Computed values

HAuO2 (space group Pmn21) was studied in PET-MAD-S 1.6 (machine-learned potential) (remark: doubtful: the cell's symmetry or starting geometry may have kept it from a lower structure), where its volume equals 10.1 Å³/atom.

Within SevenNet-l3i5 (machine-learned potential), PbHgSSe (space group R3m) is found to have a volume of 25.7 Å³/atom.